{"formula": "α-cristobalite SiO2(101) with 4.9 single silanols per nm²", "case": "N atom (in C6H20HfN3O3Sn; bonded to 2 C, Sn and Hf) of the adsorbed product of the step Hf-O-H* + Sn(NMe2)4 → Hf-O-Sn(NMe2)3* + HNMe2 (earlier: HfCl4 binds at O-H and loses Cl as HCl, then H2O replaces the grafted group's Cl with OH, releasing HCl (three times)), coverage 0.61 per nm²", "xc": "r2SCAN ΔSCF on r2SCAN+rVV10 geometries", "remark": "not checked against measurements; the product may have lower forms", "ΔBE(N 1s) relative to N bound to 2 C and Sn in TDMASn vapor [eV]": 1.22, "initial-state N 1s binding-energy shift vs. N bound to 2 C and Sn in gas-phase TDMASn [eV]": 1.89, "final-state (screening) part of the N 1s shift (relative to N bonded to 2 C and Sn in gaseous Sn(NMe2)4) [eV]": -0.67}